Simulation summary

PBE predicts that Cr1 F4 Mg1 (Cmmm) (remark: doubtful) has a near-Fermi-level density of states (DOS, window half-width ≈ 0.2 eV) of 0.394 states/eV per atom and a largest single-site spin moment (m$_{max}$) of 3.148 Bohr magnetons.